Computed values

Compound	Symmetry	observed	Method	Remark	Net magnetic moment [μB/atom]
manganese thiophosphate (MnPS3)	C2/m	-	RPBE	it relaxed far from the starting structure; in its own antiferromagnetic order	0.0
AlB2-type MnB2	P6/mmm	saturation moment per atom = 0.0833 μB (AlB2 type, bulk magnetic measurements)	LDA	in its own antiferromagnetic order	0.0